HSE06+D3 run on As2O3 (Pna21) finished: heat of formation = -1.18 eV/atom [expt.: As2O3 (phase not stated): formation enthalpy = -653.6 kJ/mol (298 K)]
r2SCAN meta-GGA run on TaRh3Ge3 (#62) finished: heat of formation = -0.52 eV/atom
r2SCAN+U+rVV10 run on Fe2Si4O11 (#2) finished: heat of formation = -2.60 eV/atom
r2SCAN+rVV10 run on K3BSe3 (#11) finished: heat of formation = -1.07 eV/atom
r2SCAN meta-GGA run on Zn3GeO5 (#4) finished: heat of formation = -1.69 eV/atom
r2SCAN meta-GGA run on Pd3AgSe (#205) finished: heat of formation = -0.19 eV/atom
r2SCAN+rVV10 run on Y2FeS5 (P21) finished: heat of formation = -1.68 eV/atom
r2SCAN meta-GGA run on BaZnO (#139) finished: heat of formation = -1.54 eV/atom
r2SCAN+rVV10 run on Zn2O(CN2) (#129) finished: heat of formation = -0.41 eV/atom
r2SCAN meta-GGA run on D019 Co3Pt (P63/mmc) finished: heat of formation = -0.12 eV/atom
DFT (PBEsol) run on Sr2FeGaAsO3 (#129) finished: heat of formation = -1.93 eV/atom
r2SCAN+rVV10 run on Mg3As2 (P63/mmc) finished: heat of formation = -0.73 eV/atom [expt.: Mg3As2 (phase not stated): formation enthalpy = -440 kJ/mol, or -0.91 eV/atom (298 K, Knudsen effusion mass spectrometry)]
r2SCAN meta-GGA run on Be3Zn3P4 (#6) finished: heat of formation = -0.26 eV/atom
r2SCAN meta-GGA run on HfSe (#187) finished: heat of formation = -1.33 eV/atom
r2SCAN meta-GGA run on Zr6TaNb2C2N7 (#166) finished: heat of formation = -1.58 eV/atom
r2SCAN+rVV10 run on CmTeI (#59) finished: heat of formation = -1.53 eV/atom